DFT results

PBEsol predicts that a neutral Sn-on-Au antisite in δ-AuSn [P63/mmc] (32-atom cell) has a mean outward displacement of first-shell atoms from the defect site of 0.097 Å and a largest displacement of a host atom of 0.131 Å.
r2SCAN gives a neutral Ge vacancy defect (Vac_Ge) in SnGeSeTe [R3m] (calculated in a cell of 28 atoms) a mean outward displacement of first-shell atoms from the defect site of 0.059 Å and a largest displacement of a host atom of 0.126 Å.
r2SCAN gives a neutral In vacancy in CuPt-ordered InGaAs2 [R3m] (28-atom cell) a mean outward displacement of first-shell atoms from the defect site of -0.353 Å and a largest displacement of a host atom of 0.434 Å.
r2SCAN predicts that a neutral C vacancy defect (Vac_C) (site 2 of 2) in Nb₂CN [Imma] (calculated in a cell of 32 atoms) has a mean outward displacement of first-shell atoms from the defect site of 0.021 Å and a largest displacement of a host atom of 0.080 Å.